DFT results

With r²SCAN+rVV10, we obtain for AgInTe₂ (silver indium telluride) (P4̄m2, no. 115) a hydrostatic pressure coefficient of the energy gap of 50.8 meV/GPa, a calculated volumetric deformation potential of the energy gap of -2.29 eV, a calculated derivative of the smallest direct gap with respect to ln V of -2.29 eV and a bulk modulus −V(∂P/∂V) of 45.1 GPa. Experiment gives AgInTe2 (chalcopyrite, I-42d) a bulk modulus of 29.6 GPa.